DFT results

Sn3Sr2BaO9 (C2, monoclinic) / r2SCAN shifted to the HSE06 gap / refractive index n for 589 nm light polarised at 13° to the c axis 1.99 / principal refractive index at 589 nm (13° from a) 1.99 / real part of the refractive index for E ∥ b at 589 nm 2.00
NiMn2 (Pnma, orthorhombic) / r²SCAN / G-modulus 58.1 GPa / E-modulus 149 GPa / lateral contraction ratio ν 0.28 / density ρ 7.21 g/cm³ / bulk modulus 114 GPa / universal elastic anisotropy (A_U) 1.1
CaPdN (P42/mmc) / r²SCAN / reflectance at 450 nm 29 % / reflectance at 550 nm 30 % / reflectance at 633 nm 39 % / reflectance at 650 nm 40 %
Os2Y5O12 (C2/m, monoclinic) / r²SCAN / average Bader volume per Y atom 12.5 Å^3 / average Bader volume per Os atom 10.7 Å^3 / average Bader volume per O atom 13.7 Å^3
VIrSrO6 (C2, monoclinic) / r²SCAN / site-averaged Ir spin moment (incl. induced contributions) 2 μB
Ag4Cl3F2 (C2/c) / r²SCAN / DOS at E_F 0.25 per eV per atom
RuNiKCl6 (P312, trigonal) / r2SCAN+U+rVV10 / ΔE_f -1.2 eV per atom
Fe6YGe6 (Cmcm, orthorhombic) / r²SCAN / elastic modulus c11 323 GPa / elastic modulus c12 60.0 GPa / elastic modulus c13 54.9 GPa / elastic modulus c22 237 GPa / elastic modulus c23 69.1 GPa / elastic modulus c33 238 GPa
ZnPtMg3 (Pmmn, orthorhombic) / r²SCAN / ΔE_f -0.5 eV per atom
LiAcNI (R3m) / r2SCAN+rVV10 / calculated smallest direct gap 2.47 eV / calculated energy gap including spin-orbit interaction 1.74 eV
GaNi3Ge3 (R-3, rhombohedral) / r²SCAN / DOS at E_F 0.24 per eV per atom
MgLa3N3 (P4/mmm, tetragonal) / r²SCAN / ρλ figure of merit along the worst transport axis 36.9 ×10⁻¹⁶ Ω m² / transport spin polarisation -33 %
Hf3C2O (C2/m, monoclinic) / r²SCAN / real relative permittivity (n² − k²) at 633 nm -4.8 / imaginary part of the relative permittivity at 633 nm 7.8
Sr2Pd6GeSb (C2/m) / r²SCAN / N(E_F) with SOC 0.42 per eV per atom
Pt4PdB (C2/c, monoclinic) / r²SCAN / mean net atomic charge of Pd from Bader analysis 0.13 e / mean net atomic charge of Pt from Bader analysis -0.18 e / mean net atomic charge of B from Bader analysis 0.58 e
Ga5InBa5 (P-6m2, hexagonal) / r²SCAN / volume-normalised absorption cross-section of a small spherical particle in water over 400–700 nm 15 μm²/μm³ / volume-normalised absorption cross-section of a small spherical particle in water over 700–1350 nm 5.5 μm²/μm³